{"formula": "Pca2₁ Hf₀.₅Zr₀.₅O₂ with 6.25% Al on cation sites, compensated by vacancies on 1.56% of O sites", "case": "(001) film at 0% biaxial strain, one quasi-random Hf15Zr15Al2O63 cell, uniform polarization reversal with the polar and spacer layers swapping roles", "xc": "r2SCAN+rVV10", "mean distance moved by the anions relative to the cations [Å]": 0.450, "mean effective charge of an anion over its switching displacement [e]": -1.96}
{"formula": "the Σ9 (111)/(-1-15)[1-10] asymmetric tilt grain boundary in rock-salt TiN", "xc": "PBEsol + Landauer transport", "remark": "the same calculation in r2SCAN missed its lab check on pure metals' clean boundaries; a lower structure may exist", "AR [fΩ m²]": 1.72, "mean electron reflectivity seen from the (111) grain [%]": 69.9, "mean electron reflectivity seen from the (1̄1̄5) grain [%]": 66.3, "area-normalized Landauer conductance [×10¹⁵ S/m²]": 0.3969}